Calculated properties

According to r2SCAN, Sr2PtNi3Ge4 in C222 has an electronic DOS in a window of about ±0.4 eV centered on the Fermi energy of 0.548 states/eV per atom.
At the PBEsol level, orthorhombic IrLaCa₂(100) surface in Pnma, #62 (11.3 Å thick film) shows a mean NN distance of 2.764 angstrom, a film thickness t from the outermost nuclear positions of 10.17 angstrom and a minimum distance between any two atoms of 2.526 angstrom.
At the HSE06 level, tetragonal WSi(110) surface in P4/nmm, #129 (11.2 Å thick film) (remark: doubtful: it includes the strain energy of another functional's geometry) shows a surface formation energy of 2.61 J/m².
At the EAM (force field) level, orthorhombic Al₂Au₃Ag in Amm2, #38 (remark: doubtful: the cell and its end members may not have kept one structure) shows an alloy formation enthalpy from the I4/mmm parent compounds Au₂Al and Ag₂Al of -3.154 meV per atom.
At the PBEsol level, an In-for-Ag substitution in cubic Cu₄AgDy in F4̄3m, #216 (substitution level 1/4) (remark: doubtful: the cells may be in different spin or electronic states, so their differences needn't come from the stated change) shows an energy of substitution of -0.83 eV.
At the PBEsol level, Se substituting for S in Ag3SF2 in C2/m (1 in 5) shows an energy of substitution of 0.06 eV.
According to PBEsol, monoclinic ZnBe₂Te₃(010) surface in Cc, #9 (12.2 Å thick film) has a surface formation energy of 0.43 J/m².
According to SCAN+rVV10, monoclinic SnSrS₂(100) surface in P2₁/m, #11 (12.6 Å thick film) has a CBM depth below vacuum of 3.50 eV.
According to LDA+SOC, tetragonal Ir₂FeW in I4/mmm, #139 has a total magnetic moment per atom of 0.43 μB per atom.
According to r2SCAN, rhombohedral FeLaSi₂ in R3̄m, #166 has an electronic DOS in a window of about ±0.2 eV centered on the Fermi energy of 0.753 states/eV per atom and a mean carrier speed at the Fermi energy of 3.509 10⁵ m/s.
According to optPBE-vdW, a Se-for-P substitution in orthorhombic Zn₂PN₃ in Cmc2₁, #36 (substitution level 1/6) has a total spin magnetic moment of the cell of 0.999 Bohr magnetons and a maximum atom-resolved spin moment of 0.333 Bohr magnetons.
According to r²SCAN+D3(BJ), a Bi-for-Se substitution (site 3 of 4) in trigonal Sn₄NbS₆Se₄ in P3m1, #156 (substitution level 1/12) (remark: doubtful: the cells may differ in a second way, such as a distortion that only some of them made, so their differences needn't come from the stated change) has an energy of substitution of 1.59 eV.